ScHf5N6 in C2/m, dilute O impurity / r2SCAN / heat of solution of O on N's site: -4.57 eV / heat of solution of O on N's site at saturation: 1.10 eV / change of volume by one atom of O on N's site: 0.4 Å³